Computed values

- clean NiSi(010) (Pnma setting, b the shortest axis), surface Ni atom (bonded to 5 Si, and to Al of the adsorbate; 0.1 Å below the adsorbate-free surface's top heavy atom) beside reacted AlMe2Cl (split into CH3AlCl (on Ni and Si) and CH3 (on Si)), coverage 0.89 per nm²: RPBE ΔSCF on r²SCAN+rVV10 geometries (remark: its lab check passed, but had no case like this; the thin slab distorts; the surface is metastable, as it has a lower form; its calibration, in a metal, may not carry over; other products may be lower) nickel 2p3/2 electron binding energy below the Fermi level after calibration against a single experimental peak 853.25 eV
- pristine NiAl (110) facet, surface Ni atom (bonded to 6 Al and 4 Ni, and to I of the adsorbate; 0.1 Å below the adsorbate-free surface's top heavy atom; one of 2 alike) beside intact adsorbed TiI4, coverage 1.08 per nm²: PBEsol ΔSCF on r²SCAN+rVV10 geometries (remark: its lab check passed, but had no case like this; at best metastable, as a reacted form is lower) nickel 2p3/2 electron binding energy below the Fermi level after calibration against a single experimental peak 852.53 eV, Ni 2p3/2 core-level shift with respect to the substrate line -0.34 eV